LiBa2AgP2 [P-6m2], (11-20) surface, 11.1 Å film; DFT-PBEsol; calculated direct band gap 0.590 eV
PdCaSeO6 [P312, trigonal]; DFT-HSE06; calculated direct band gap 3.632 eV; hole effective mass (harmonic mean over directions) 2.897 m_0
Mo3S3SeTe2 [Cm], sheet, 2 layers; vdW-DF3-opt1; calculated direct band gap 0.658 eV
BeNaP [P-6m2, hexagonal]; DFT (LDA); calculated direct band gap 1.362 eV
GaInB2As4(010) surface [P1, triclinic], 5.5 Å thick layer; HISS; calculated direct band gap 0.680 eV
HgAsP, (11-20) film, about 9 Å thick (on the ordered crystal's own axes); HSE12s; calculated direct band gap 0.426 eV
Mg2SeTe(11-20) surface [P3m1, trigonal], 8.8 Å thick layer; DFT-HSE06; calculated direct band gap 3.414 eV
Ga2InP3(100) surface [C2, monoclinic], 5.9 Å thick layer; HISS+SOC; calculated direct band gap 1.442 eV
Na2KCsTe2(10-10) surface [P-3m1, trigonal], 18.5 Å thick layer; DFT-HSE06; calculated direct band gap 1.997 eV
Zn3HgS3Se(11-20) surface [R3m, rhombohedral], 9.8 Å thick layer; BEEF-vdW; calculated direct band gap 1.566 eV
fergusonite lutetium orthoniobate; DFT-r2SCAN; calculated direct band gap 4.181 eV
CdMg2O3(010) surface [Cc, monoclinic], 10.1 Å thick layer; DFT-HSE06; calculated direct band gap 3.353 eV
AlNaSe2(100) surface [I4/mcm, tetragonal], 7.5 Å thick layer; GW (G0W0 from r2SCAN); calculated direct band gap 4.830 eV
hexagonal diamond elemental silicon; DFT-HSE06; calculated direct band gap 1.683 eV [experimental value: Si (diamond, Fd-3m): smallest direct gap 3.4 eV (approximate)]
ZnLiNaO2(100) surface [C2/m, monoclinic], 10.5 Å thick layer; HISS; calculated direct band gap 4.181 eV
Mg2GeSiN4(010) surface [Pmn21, orthorhombic], 11.4 Å thick layer; DFT-r2SCAN; calculated direct band gap 2.409 eV
Pb7S5Se2 [P-1, triclinic]; SG4; calculated direct band gap 0.289 eV
BiNa2Fr(100) surface [Pmmn, orthorhombic], 8.2 Å thick layer; DFT-r2SCAN (remark: doubtful: the gap is so narrow that the bands may be crossed or inverted); calculated direct band gap 0.123 eV
Hg2CdSeTe2(100) surface [Cmc21, orthorhombic], 6.7 Å thick layer; DFT-PBEsol; calculated direct band gap 1.399 eV
Fr2TlRhF6 [Fm-3m], (110) surface, 6.5 Å film; DFT-HSE06; calculated direct band gap 4.105 eV
RhAgCs2F6(110) surface [Fm-3m, cubic], 6.2 Å thick layer; DFT-HSE06; calculated direct band gap 3.155 eV
LiBa2AlS4 [P21/m], (001) surface, 15.6 Å film; DFT-HSE06; calculated direct band gap 3.506 eV
Ag2SnSSe2 [Cmc21], (010) surface, 10.9 Å film; DFT-HSE06; calculated direct band gap 1.483 eV
Nb3TeI7 [P3m1, trigonal]; HSE12s; calculated direct band gap 1.165 eV